{"formula": "SnInSbO6", "sg": "P312", "xc": "r2SCAN meta-GGA", "total magnetic moment per atom [μB/atom]": 0.00}
{"formula": "IrScPr2O6", "sg": "P21/c", "xc": "r2SCAN meta-GGA", "remark": "4f moments left out", "total magnetic moment per atom [μB/atom]": 0.00}
{"formula": "Zn2Sr", "sg": "Imma", "xc": "r2SCAN meta-GGA", "total magnetic moment per atom [μB/atom]": 0.00}
{"formula": "TlLi2", "sg": "Cmcm", "xc": "r2SCAN meta-GGA", "total magnetic moment per atom [μB/atom]": 0.00}
{"formula": "AuSbTe2", "sg": "P3m1", "xc": "HSE06 hybrid DFT", "total magnetic moment per atom [μB/atom]": 0.00}
{"formula": "CoCu2AgAu7O2", "sg": "R3m", "xc": "r2SCAN+rVV10", "total magnetic moment per atom [μB/atom]": 0.00}
{"formula": "TaK3Se2S2", "sg": "Fmm2", "xc": "r2SCAN+rVV10", "total magnetic moment per atom [μB/atom]": 0.00}
{"formula": "Mg2Sr2SbAs3", "sg": "Imm2", "xc": "r2SCAN+rVV10", "total magnetic moment per atom [μB/atom]": 0.00}